crystal, symmetry, system, theory, result
Pb₄Hg₂Se₄TeS, Cm, with the lattice vectors of Cd₄Hg₂Se₄TeS, HSE12, computed minimum vertical band gap 1.177 eV
HgZn₄SeTe₄, Cm, "biaxial ε∥ = +1.5%, (001) plane", Stillinger-Weber (force field), E(ε) − E(0) 2.926 meV/atom; ⟨σ∥⟩ (tension positive) 1.112 GPa